Computed values

[r²SCAN+D4] Cl1 Cu2 I1 (#115) (remark: doubtful: the cell and its end members may not have kept one structure): enthalpy of mixing ΔH_mix from the F-43m end members CuI and CuCl = 24.15 meV atom⁻¹